Relaxed structures from a DFT study of a free-standing (010) film of 6 cation layers cut from polar orthorhombic (Pca21) ZrO2; polar axis c, 2×1 cell, bare, doped with 1 Ge for Zr per 54 Å² cell

They can include metastable forms, forms that only their symmetry keeps from distorting, and reference structures, such as a clean host or a free molecule. Many lattices were held, and may come from another functional. Learned potentials proposed many of the starting structures, and made any amorphous part.

A film (1 Ge, 48 O and 23 Zr atoms), relaxed in r2SCAN+rVV10:
72
Lattice="10.1693 0 0 0 5.2732 0 0 0 29.1" pbc="T T F"
O 7.245 4.436 6.987
O 10.11 4.397 7.023
O 4.999 1.409 7.184
O 2.174 1.488 7.327
Zr 8.599 3.478 7.992
Zr 1.178 0.051 8.224
Zr 6.246 0.317 8.241
Zr 3.712 2.249 8.396
O 7.426 1.951 8.859
O 2.486 3.915 9.121
O 5.083 3.899 9.137
O 10.13 1.155 9.487
O 10.075 3.768 9.491
O 7.658 4.563 9.554
O 2.527 1.171 9.817
O 5.044 1.284 9.829
Zr 1.197 2.629 10.582
Zr 6.421 2.865 10.567
Zr 3.768 4.972 10.639
Zr 9.211 5.16 10.864
O 3.069 3.207 11.591
O 8.203 3.267 11.643
O 5.56 4.467 11.644
O 0.655 4.298 11.81
O 0.358 1.59 12.155
O 8.05 0.682 12.296
O 3.134 0.59 12.406
O 5.693 1.917 12.353
Zr 6.32 0.098 13.301
Zr 3.857 2.393 13.292
Zr 8.874 2.41 13.347
Zr 1.326 0.083 13.441
O 7.637 4.001 14.321
O 0.011 3.767 14.368
O 5.093 3.779 14.382
O 2.564 3.966 14.377
O 5.087 1.108 14.695
O 0.012 1.162 14.696
O 7.652 1.323 14.708
O 2.551 1.378 14.725
Zr 6.404 2.704 15.621
Zr 3.782 5.03 15.728
Zr 1.245 2.744 15.778
Zr 8.938 5.049 15.775
O 8.176 3.275 16.668
O 0.576 4.559 16.735
O 2.955 3.319 16.807
O 5.401 4.171 16.934
O 5.72 1.59 17.206
O 3.024 0.658 17.365
O 0.463 1.86 17.449
O 8.166 0.645 17.476
Zr 4.139 2.425 18.193
Zr 8.853 2.394 18.432
Zr 1.315 0.253 18.516
Zr 6.307 5.213 18.45
O 7.757 3.953 19.197
O 0.02 3.959 19.287
O 4.798 0.796 19.405
O 2.551 1.933 19.53
O 5.293 3.466 19.589
O 10.113 1.297 19.971
O 7.427 1.409 19.971
O 2.379 4.604 20.263
Zr 8.796 4.91 20.699
Ge 6.34 2.655 20.834
Zr 1.186 2.989 20.868
Zr 3.553 0.865 21.061
O 7.255 3.893 21.657
O 5.225 1.749 21.827
O 10.063 4.075 21.909
O 2.257 1.887 22.113

A film (1 Ge, 48 O and 23 Zr atoms), relaxed in r2SCAN+rVV10:
72
Lattice="10.1693 0 0 0 5.2732 0 0 0 29.1" pbc="T T F"
O 7.234 4.409 7.003
O 10.099 4.367 7.032
O 4.99 1.381 7.203
O 2.167 1.459 7.343
Zr 8.588 3.447 8.003
Zr 1.169 0.019 8.234
Zr 6.236 0.288 8.26
Zr 3.704 2.22 8.416
O 7.415 1.922 8.874
O 2.478 3.884 9.136
O 5.074 3.871 9.159
O 10.119 1.126 9.488
O 10.063 3.74 9.498
O 7.647 4.532 9.569
O 2.519 1.139 9.835
O 5.038 1.255 9.852
Zr 1.186 2.599 10.588
Zr 6.414 2.837 10.586
Zr 3.759 4.942 10.659
Zr 9.203 5.134 10.871
O 3.061 3.18 11.613
O 8.201 3.227 11.647
O 5.547 4.432 11.673
O 0.66 4.278 11.801
O 0.342 1.557 12.15
O 8.03 0.635 12.305
O 3.139 0.572 12.429
O 5.687 1.89 12.383
Zr 6.302 0.067 13.333
Zr 3.861 2.378 13.315
Zr 1.324 0.047 13.436
Zr 8.85 2.357 13.354
O 0.001 3.722 14.344
O 7.619 3.952 14.331
O 5.087 3.757 14.435
O 2.564 3.947 14.386
O 5.085 1.093 14.743
O 10.162 1.101 14.67
O 7.628 1.275 14.716
O 2.545 1.35 14.752
Zr 1.221 2.71 15.74
Zr 6.412 2.665 15.683
Zr 3.784 5.021 15.757
Zr 8.899 4.989 15.769
O 8.204 3.175 16.659
O 0.519 4.485 16.745
O 2.89 3.369 16.84
O 5.395 4.171 16.982
O 5.708 1.611 17.309
O 0.442 1.75 17.328
O 3.102 0.692 17.431
O 8.077 0.521 17.454
Zr 4.11 2.541 18.221
Zr 1.317 0.177 18.419
Zr 8.885 2.213 18.441
Zr 6.268 5.238 18.56
O 0.159 3.629 19.345
O 7.713 3.748 19.255
O 2.459 2.105 19.525
O 4.874 1.105 19.618
O 5.127 3.741 19.614
O 10.056 0.949 19.683
O 7.523 1.166 19.994
O 2.41 4.694 20.223
Ge 1.378 3.279 20.736
Zr 8.884 4.75 20.692
Zr 6.296 2.621 20.888
Zr 3.413 1.036 21.128
O 7.383 3.955 21.809
O 0.184 4.095 21.806
O 2.073 2.201 21.956
O 4.978 1.787 22.097

A film (1 Ge, 48 O and 23 Zr atoms), relaxed in r2SCAN+rVV10:
72
Lattice="10.1693 0 0 0 5.2732 0 0 0 29.1" pbc="T T F"
O 7.296 4.408 7.016
O 10.162 4.377 7.06
O 5.041 1.376 7.213
O 2.217 1.467 7.369
Zr 8.651 3.453 8.023
Zr 1.228 0.025 8.266
Zr 6.295 0.29 8.268
Zr 3.763 2.223 8.43
O 7.475 1.925 8.882
O 2.539 3.89 9.164
O 5.132 3.87 9.163
O 0.011 1.127 9.529
O 10.129 3.74 9.527
O 7.711 4.537 9.581
O 2.58 1.147 9.861
O 5.093 1.256 9.854
Zr 1.244 2.6 10.623
Zr 6.473 2.838 10.594
Zr 3.822 4.946 10.673
Zr 9.26 5.129 10.9
O 3.11 3.184 11.634
O 8.257 3.236 11.668
O 5.62 4.446 11.659
O 0.694 4.262 11.861
O 0.418 1.554 12.2
O 8.096 0.664 12.318
O 5.727 1.887 12.367
O 3.181 0.546 12.457
Zr 6.364 0.083 13.325
Zr 3.9 2.364 13.324
Zr 8.927 2.386 13.378
Zr 1.379 0.043 13.49
O 7.695 3.986 14.321
O 0.079 3.728 14.412
O 5.131 3.754 14.353
O 2.625 3.934 14.472
O 0.064 1.132 14.733
O 5.13 1.11 14.718
O 7.688 1.313 14.724
O 2.605 1.344 14.789
Zr 6.417 2.699 15.654
Zr 1.325 2.718 15.827
Zr 3.874 5.023 15.767
Zr 8.958 5.022 15.767
O 8.277 3.224 16.639
O 0.692 4.544 16.744
O 5.707 4.468 16.656
O 3.162 3.256 16.936
O 5.588 1.828 17.318
O 8.12 0.606 17.44
O 3.156 0.649 17.481
O 0.489 1.829 17.452
Ge 3.987 2.263 18.24
Zr 8.82 2.344 18.402
Zr 6.2 5.267 18.402
Zr 1.309 0.227 18.52
O 4.894 3.641 19.221
O 7.546 3.842 19.17
O 10.064 3.961 19.22
O 4.844 1.082 19.529
O 2.545 2.005 19.489
O 7.472 1.33 19.87
O 10.099 1.283 19.931
O 2.243 4.652 20.301
Zr 8.67 4.927 20.615
Zr 6.12 2.738 20.656
Zr 1.053 3.011 20.818
Zr 3.419 0.918 21.115
O 7.003 4.256 21.565
O 9.876 4.008 21.853
O 4.934 1.896 21.971
O 2.044 1.868 22.084

A film (1 Ge, 48 O and 23 Zr atoms), relaxed in r2SCAN+rVV10:
72
Lattice="10.1693 0 0 0 5.2732 0 0 0 29" pbc="T T F"
O 10.115 4.247 7.021
O 7.265 4.277 6.982
O 4.922 1.196 7.14
O 2.127 1.422 7.259
Zr 8.594 3.294 7.988
Zr 1.136 0.007 8.175
Zr 6.196 0.137 8.198
Zr 3.693 2.156 8.329
O 7.392 1.754 8.744
O 4.995 3.777 9.074
O 2.407 3.855 9.118
O 10.101 1.193 9.401
O 9.995 3.775 9.5
O 7.583 4.293 9.581
O 2.485 1.152 9.766
O 5.008 1.184 9.759
Zr 1.179 2.661 10.532
Zr 6.381 2.665 10.569
Zr 3.721 4.92 10.621
Zr 9.092 5.242 10.749
O 7.613 1.131 11.475
O 2.931 3.216 11.612
O 5.479 4.375 11.598
O 0.567 4.417 11.723
O 0.006 1.709 12.138
O 8.079 3.8 12.126
O 5.435 1.844 12.233
O 2.956 0.612 12.319
Zr 6.463 0.173 13.061
Ge 9.007 2.669 13.149
Zr 3.812 2.359 13.299
Zr 1.303 0.021 13.4
O 7.76 1.801 14.061
O 10.056 3.647 14.247
O 5.073 3.71 14.309
O 2.494 3.919 14.321
O 5.216 1.06 14.605
O 0.076 1.042 14.712
O 2.606 1.292 14.717
O 7.454 4.535 14.686
Zr 6.513 2.754 15.499
Zr 3.868 4.981 15.628
Zr 1.245 2.626 15.721
Zr 9.059 5.014 15.845
O 8.347 3.098 16.573
O 3.028 3.206 16.664
O 0.7 4.401 16.672
O 5.475 4.148 16.867
O 5.831 1.621 17.14
O 3.208 0.528 17.372
O 0.525 1.695 17.375
O 8.195 0.518 17.469
Zr 4.222 2.484 18.092
Zr 8.92 2.289 18.4
Zr 6.323 5.227 18.404
Zr 1.444 0.159 18.465
O 7.672 3.77 19.177
O 0.033 3.864 19.179
O 2.642 1.875 19.435
O 5.068 1.113 19.493
O 5.098 3.76 19.513
O 0.072 1.207 19.89
O 7.644 1.247 19.905
O 2.409 4.537 20.174
Zr 8.861 4.842 20.611
Zr 6.325 2.658 20.772
Zr 1.23 2.892 20.776
Zr 3.599 0.801 20.998
O 7.318 4.095 21.674
O 10.139 3.98 21.82
O 2.249 1.75 22.018
O 5.103 1.712 21.972

A film (1 Ge, 48 O and 23 Zr atoms), relaxed in r2SCAN+rVV10:
72
Lattice="10.1693 0 0 0 5.2732 0 0 0 28.9" pbc="T T F"
O 7.38 4.359 6.979
O 0.081 4.299 7.059
O 5.095 1.321 7.184
O 2.277 1.394 7.361
Zr 8.721 3.401 8.008
Zr 6.355 0.227 8.222
Zr 1.282 5.245 8.278
Zr 3.819 2.16 8.411
O 7.526 1.875 8.843
O 5.185 3.81 9.097
O 2.587 3.818 9.192
O 0.05 1.088 9.496
O 0.005 3.696 9.543
O 7.772 4.49 9.545
O 5.145 1.198 9.816
O 2.622 1.1 9.868
Zr 6.54 2.787 10.531
Zr 1.292 2.56 10.63
Zr 3.88 4.878 10.639
Zr 9.316 5.103 10.914
O 5.711 4.421 11.535
O 3.269 3.121 11.672
O 8.301 3.225 11.651
O 0.861 4.289 11.801
O 0.306 1.499 12.115
O 8.001 0.626 12.24
O 5.703 1.917 12.342
O 3.378 0.495 12.452
Ge 4.002 2.237 13.107
Zr 6.247 0.011 13.239
Zr 1.472 0.145 13.425
Zr 8.85 2.307 13.354
O 2.393 2.034 14.03
O 4.875 3.691 14.254
O 10.11 3.739 14.277
O 7.508 3.897 14.286
O 4.951 1.134 14.534
O 0.045 1.121 14.717
O 7.569 1.208 14.686
O 2.368 4.518 15.01
Zr 6.258 2.624 15.517
Zr 1.236 2.704 15.701
Zr 8.871 4.916 15.707
Zr 3.929 0.009 15.965
O 2.976 1.82 16.573
O 8.047 3.137 16.619
O 0.368 4.321 16.768
O 5.373 4.032 16.924
O 5.452 1.4 17.059
O 8.034 0.502 17.416
O 0.396 1.664 17.371
O 2.941 4.461 17.674
Zr 3.986 2.682 18.16
Zr 8.815 2.254 18.336
Zr 1.187 0.012 18.487
Zr 6.28 0.008 18.512
O 7.543 3.717 19.238
O 2.504 1.673 19.286
O 10.069 3.765 19.256
O 4.982 1.371 19.42
O 4.974 4.008 19.728
O 10.085 1.098 19.941
O 7.498 1.172 19.895
O 2.239 4.388 20.284
Zr 8.773 4.735 20.702
Zr 3.601 0.605 20.843
Zr 6.212 2.645 20.829
Zr 1.14 2.729 20.819
O 7.241 4.018 21.776
O 5.1 1.466 21.921
O 2.296 1.584 21.915
O 10.012 3.762 21.872

A film (1 Ge, 48 O and 23 Zr atoms), relaxed in r2SCAN+rVV10:
72
Lattice="10.1693 0 0 0 5.2732 0 0 0 29" pbc="T T F"
O 10.079 4.333 7.034
O 7.217 4.391 7.006
O 4.998 1.398 7.17
O 2.162 1.426 7.274
Zr 8.571 3.441 8.021
Zr 1.146 0.028 8.207
Zr 6.212 0.285 8.243
Zr 3.673 2.212 8.362
O 7.391 1.919 8.896
O 2.447 3.882 9.09
O 5.046 3.868 9.133
O 10.089 1.145 9.457
O 10.034 3.75 9.524
O 7.622 4.546 9.571
O 2.474 1.142 9.768
O 4.986 1.243 9.801
Zr 6.353 2.841 10.547
Zr 1.186 2.607 10.599
Zr 3.694 4.936 10.623
Zr 9.198 5.174 10.859
O 3.039 3.177 11.574
O 8.08 3.364 11.732
O 5.445 4.404 11.681
O 0.626 4.303 11.801
O 0.297 1.599 12.142
O 3.006 0.612 12.331
O 8.074 0.732 12.334
O 5.682 1.854 12.27
Zr 6.372 0.017 13.225
Zr 3.907 2.3 13.289
Zr 1.315 0.086 13.426
Zr 8.8 2.456 13.367
O 10.166 3.782 14.34
O 2.613 3.939 14.312
O 4.918 0.715 14.379
O 7.621 4.069 14.429
O 5.189 3.353 14.632
O 10.102 1.179 14.665
O 2.513 1.346 14.74
O 7.471 1.476 14.75
Zr 1.245 2.745 15.704
Ge 6.572 2.776 15.732
Zr 3.842 4.949 15.709
Zr 8.947 5.092 15.769
O 8.1 3.251 16.688
O 0.562 4.555 16.689
O 2.906 3.333 16.808
O 5.755 1.643 16.946
O 5.489 4.166 16.928
O 3.179 0.636 17.374
O 0.492 1.835 17.367
O 8.2 0.617 17.476
Zr 4.23 2.552 18.081
Zr 6.378 0.004 18.388
Zr 1.409 0.241 18.436
Zr 8.932 2.371 18.441
O 0.027 3.937 19.213
O 7.685 3.861 19.241
O 5.125 1.192 19.419
O 2.672 1.958 19.433
O 5.107 3.833 19.536
O 0.097 1.282 19.89
O 7.682 1.337 19.934
O 2.411 4.612 20.137
Zr 8.886 4.918 20.668
Zr 6.349 2.746 20.788
Zr 1.266 2.967 20.776
Zr 3.621 0.855 20.944
O 7.352 4.152 21.73
O 0.019 4.056 21.846
O 5.135 1.729 21.934
O 2.285 1.794 21.994

A film (1 Ge, 48 O and 23 Zr atoms), relaxed in r2SCAN+rVV10:
72
Lattice="10.1693 0 0 0 5.2732 0 0 0 28.9" pbc="T T F"
O 0.032 4.304 7.045
O 7.329 4.385 6.977
O 5.058 1.353 7.175
O 2.238 1.385 7.352
Zr 8.669 3.425 8.005
Zr 6.317 0.263 8.22
Zr 1.229 5.246 8.27
Zr 3.764 2.154 8.409
O 7.476 1.907 8.847
O 5.147 3.816 9.116
O 2.541 3.81 9.162
O 10.163 1.111 9.475
O 10.124 3.731 9.531
O 7.721 4.522 9.544
O 5.091 1.193 9.804
O 2.566 1.078 9.868
Zr 6.504 2.829 10.546
Zr 1.216 2.562 10.612
Zr 3.854 4.856 10.598
Zr 9.264 5.134 10.921
O 3.2 3.08 11.615
O 8.263 3.272 11.645
O 5.66 4.448 11.59
O 0.789 4.28 11.804
O 0.256 1.496 12.099
O 7.951 0.711 12.231
O 5.586 1.951 12.293
O 3.29 0.397 12.441
Ge 3.835 2.059 12.972
Zr 6.213 0.131 13.285
Zr 8.819 2.364 13.365
Zr 1.367 0.117 13.465
O 2.284 2.063 13.963
O 10.121 3.81 14.282
O 7.564 3.94 14.255
O 4.822 1.44 14.488
O 5.065 4.153 14.57
O 10.151 1.18 14.726
O 7.5 1.277 14.697
O 2.387 4.585 15.018
Zr 6.261 2.781 15.574
Zr 1.238 2.772 15.707
Zr 8.856 4.991 15.734
Zr 3.999 0.091 15.971
O 2.977 1.975 16.558
O 8.039 3.222 16.644
O 0.364 4.39 16.771
O 5.438 1.423 17.025
O 5.381 4.06 17.091
O 8.028 0.582 17.442
O 0.384 1.737 17.374
O 2.956 4.6 17.671
Zr 3.944 2.789 18.163
Zr 8.814 2.326 18.38
Zr 1.182 0.086 18.495
Zr 6.273 0.103 18.559
O 2.494 1.741 19.284
O 7.531 3.796 19.272
O 10.06 3.841 19.269
O 4.998 1.531 19.414
O 4.964 4.174 19.844
O 10.084 1.179 19.946
O 7.503 1.257 19.936
O 2.24 4.454 20.259
Zr 8.781 4.812 20.732
Zr 3.629 0.674 20.821
Zr 1.155 2.798 20.83
Zr 6.208 2.754 20.866
O 7.272 4.092 21.824
O 5.103 1.535 21.923
O 2.303 1.635 21.907
O 10.039 3.847 21.886
